DFT results

compound  case  functional  remark  quadrupole coupling C_Q of ¹⁷O [MHz]
a-InGaZnO₄ cooled at a rate of 270 × 10¹² K/s  O atom (bonded to 1 In, 1 Ga and 1 Zn; 3.41 Å from the defect) at interstitial H (charge -1; as a hydroxyl; nearest metals Ga at 2.4 Å, In at 2.5 Å, Zn at 2.6 Å, In at 2.7 Å and Zn at 2.7 Å)  LAK on r²SCAN geometries  such values missed their lab check; a learned potential made the glass; it may ionize in a larger cell; metals trap two of the electrons, and in HSE06 such forms are almost never as stable as charge +1; includes a lasting rearrangement of the glass; the sign means little, as η is near 1  3.21
gallium zinc oxide (amorphous, 5 Ga per 1 Zn)  O atom (bonded to 4 Ga; to 3 Ga without the defect; 2.34 Å from the defect) at interstitial H (charge -1; as H on metal; nearest metals Ga at 1.7 Å, Ga at 2.0 Å, Ga at 2.2 Å, Ga at 2.7 Å and Ga at 2.9 Å)  LAK on r²SCAN geometries  such values missed their lab check; a learned potential made the glass; usually not the lowest form at this charge  -2.71